Calculations on neutral indium on the platinum site (InPt) (site 2 of 4) in Ti2Pt9In (space group P4/mmm) (24-atom cell, from the pure elements) with DFT-r2SCAN yield an E_f of 0.9 eV. Calculations on CrPd4 (space group I4/m) with r2SCAN+rVV10 (remark: not the ground state) yield a mean density of states in a window of roughly ±0.2 eV centred on EF of 1.139 states/eV per atom, a spin polarization P close to the Fermi level of 70.97 % and a maximum spin magnetic moment on a single atom of 3.481 Bohr magnetons. With PET-OMAD-S+D3(BJ) (machine-learned potential), we obtain for Cs2SnCl2I2 (space group I4/mmm) an atomic volume of 39 Å³/atom. With MS-PBEl, we obtain for a neutral palladium monovacancy (VPd) in Zr6PdIn (space group Pm-3) (32-atom cell) a mean density of states in a window of roughly ±0.4 eV centred on EF of 1.071 states/eV per atom. With revPBE0, we obtain for SnSb2Te4 (space group R-3m) a computed width of the largest electronic gap close to EF of 0.989 eV and a computed energy gap between occupied and unoccupied states of 0.989 eV. With optB88-vdW, we obtain for the (110) surface of Cr5Ir (space group P4/mmm) (6.0 Å film) (remark: doubtful) a WF of 4.9 eV. With DFT-r2SCAN, we obtain for neutral calcium on the copper site (CaCu) in SrCaCu2P2 (space group P-3m1) (24-atom cell, from the pure elements) an E_f of 1.7 eV. Calculations on Ti5Pt5Ge2Si3 (space group Imm2) with DFT-r2SCAN yield a computed width of the largest electronic gap close to EF of 1.097 eV and a computed energy gap between occupied and unoccupied states of 1.097 eV. With PET-OMat-S (machine-learned potential), we obtain for Fe4CoPd2Ni (space group P4mm) a bulk elastic modulus of 143 GPa. With DFT-HSE06, we obtain for cadmium replacing mercury (CdHg) in Ag2HgI4 (silver tetraiodomercurate(II)) (space group P-42m) (16.7% Cd) a unit-cell parameter a of 6.592 Å, a cell parameter along the c axis of 6.381 Å, an average distance from the dopant site to its 4 nearest neighbors of 2.822 Å and a per-atom volume change ΔV/V0 of 0.046 %. With DFT-HSE06, we obtain for the (100) facet of Ca2ZnNAs (space group P21/m) (6.3 Å film) a computed smallest valence-to-conduction band gap at the same k-point of 1.004 eV. Calculations on a neutral ruthenium monovacancy (VRu) (next to 2 Ge, 2 Mo, 4 Ru and 6 Si) in Mo2Ru3Si3Ge2 (space group P2/m) (30-atom cell, from the pure elements) with DFT-PBEsol yield an E_f of 1.9 eV. With DFT (LDA), we obtain for Ga5P2As2Sb (space group C2) an electron band mass of 0.05 m_0. Calculations on Sc4SnGeO4 (space group Cmmm) with DFT-r2SCAN yield a mean density of states in a window of roughly ±0.4 eV centred on EF of 0.178 states/eV per atom. Calculations on KSrBi (space group P63/mmc) with GAM (remark: doubtful: it includes the strain energy of another functional's geometry) yield an E_f of -0.3 eV per atom. Calculations on the (110) facet of La4YAu5 (space group P4/mmm) (10.4 Å film) with DFT-r2SCAN yield a surface energy per unit area of 0.8 J/m^2. Calculations on Ba2Y2SbAs (space group Cmcm) with DFT-PBEsol yield an atomic volume of 32 Å³/atom. With OFR2, we obtain for gallium replacing aluminum (GaAl) in Ti3Al (trititanium aluminide) (space group Pm-3n) (1 in 8) a mean density of states in a window of roughly ±0.4 eV centred on EF of 1.413 states/eV per atom. With DFT (LDA), we obtain for a neutral P-on-Mn antisite (site 2 of 2) in Mn2PAs (space group Pmn21) (32-atom cell, from the pure elements) (remark: doubtful: it includes the strain energy of another functional's geometry) an E_f of 2.4 eV. With DFT-r2SCAN, we obtain for the (110) facet of YScRhPt (space group P4mm) (11.7 Å film) a WF of 3.6 eV. With DFT-HSE06, we obtain for RuPtP (space group F-43m) a mean density of states in a window of roughly ±0.2 eV centred on EF of 0.267 states/eV per atom and an average Fermi velocity of 10.72 10⁵ m/s. Calculations on gold replacing silver (AuAg) (11-fold site) in La2Ag3Cu2 (space group C2/m) (1 in 12) with DFT-r2SCAN yield a mean density of states in a window of roughly ±0.4 eV centred on EF of 0.589 states/eV per atom. With PET-MAD-S 1.6 (machine-learned potential), we obtain for W8Ru (space group I4/mmm) an E_f of 0.0 eV per atom. With HISS, we obtain for Sr2RuGa6 (space group P-3) a mean density of states in a window of roughly ±0.4 eV centred on EF of 0.307 states/eV per atom.